First-principles data

Compound & Case & Theory & Remark & Result \\
\hline
SiO$_{2}$/Si(111) & Si atom (bonded to 4 O at 1.60 to 1.62 Å; 4.0 Å from the defect's centre; 2.4 Å into the amorphous SiO2 from the interface) at interstitial H (charge -1; 0.6 Å into the amorphous SiO2 from the interface) in a stack & HSE06 ΔSCF & atoms' shifts narrowly missed their lab check; one small model of the interface; a lower structure may be missing; the frozen core made Si's shifts 12% too large in test molecules; includes this model's interface dipole & core-level Si 2p binding-energy shift (relative to the mean line inside the Si without the defect) 2.99 eV \\
SiO2 on 4H-SiC(11-20) & Si atom (bonded to 4 O at 1.61 to 1.62 Å; 3.6 Å from the defect's centre; 3.3 Å into the amorphous SiO2 from the interface) at interstitial C (charge 0; 4.7 Å into the amorphous SiO2 from the interface) in a stack & PBEsol ΔSCF on HSE06 geometries & atoms' shifts narrowly missed their lab check; one small model of the interface; the frozen core made Si's shifts 12% too large in test molecules & core-level Si 2p binding-energy shift (relative to the same atom without the defect) 0.06 eV; initial-state part of the Si 2p shift (relative to the same atom without the defect) 0.10 eV; final-state (screening) part of the Si 2p shift (relative to the same atom without the defect) -0.04 eV \\